We ran r2SCAN+U on cesium gadolinium nickel oxide (CsGdNiO₃) in Cmcm and found that its V/N is 18.4 Å³ per atom.

We ran DFT-HSE06 on potassium thallium osmium oxide (K₂Tl₃OsO₆) in C2/m and found that its computed min. direct gap is 0.29 eV.

When calcium magnesium palladium germanide (CaMgPd₂Ge₂) in P3̄m1 is calculated with DFT-r2SCAN, the ħω_p (intraband, unscreened) is 5.58 eV, the minimum unscreened plasma energy over polarizations is 2.88 eV, the energy of the lowest-lying plasmon is 14.69 eV, the plasmonic FOM (−Re ε/Im ε) at 633 nm is 0.68, the solar absorptance at zero transmittance is 37 % and the visible transmittance T_vis at a film thickness of 10 nm is 48 %.

When intermetallic VRh₂Zn in Fm3̄m is calculated with r2SCAN with spin–orbit coupling, the anisotropy constant K is -0.34 MJ/m³, the E_MCA is -0.22 meV per magnetic atom and the spin magnetization is 0.20 T.

We ran DFT-r2SCAN on intermetallic Y₂MgAu₄Zn₃ in P4̄m2 and found that its DOS(E_F) is 0.45 per eV per atom.

We ran DFT-r2SCAN on LiHoS2 in R-3m and found that its mean Bader basin volume V_Bader of Li is 3.9 Å3, its mean Bader basin volume V_Bader of Ho is 14.8 Å3 and its mean Bader basin volume V_Bader of S is 30.9 Å3.

We ran DFT-r2SCAN on intermetallic ScTi₂W in P4/mmm and found that its Sc 3d electron count per atom (filled states) is 1.8, its occupied Sc 3d band center relative to the Fermi level is -1.12 eV, its Ti 3d electron count per atom (filled states) is 2.9, its occupied Ti 3d band center relative to the Fermi level is -1.38 eV, its W 5d electron count per atom (filled states) is 5.2 and its occupied W 5d band center relative to the Fermi level is -1.85 eV.

When lithium strontium iridium oxide (LiSr₃IrO₆) in C2/c is calculated with DFT-HSE06, the computed min. direct gap is 1.60 eV.

When cubic barium metaplumbate in Pm3̄m is calculated with DFT-r2SCAN, the first-neighbor distance r(Pb–O) is 2.15 angstrom and the first-neighbor distance r(Ba–O) is 3.03 angstrom.

When Tl2MnSb2S6 in C2/m is calculated with DFT-HSE06, the computed bandgap energy is 0.00 eV.

When uranium arsenide (U₂As) in P2₁/m is calculated with DFT-r2SCAN, the ω_p is 2.08 eV, the square root of the mean-square Fermi velocity is 1.87 ×10⁵ m/s, the ρ·λ is 23.3 ×10⁻¹⁶ Ω m², the minimum unscreened plasma frequency is 1.50 eV, the maximum plasma energy ħω_p is 2.35 eV and the ρλ product along the best axis is 17.5 ×10⁻¹⁶ Ω m².

We ran DFT-r2SCAN on intermetallic MnNiRh₆ in P4/mmm and found that its average Mn Bader charge is 0.91 e, its average Ni Bader charge is 0.30 e and its average Rh Bader charge is -0.20 e.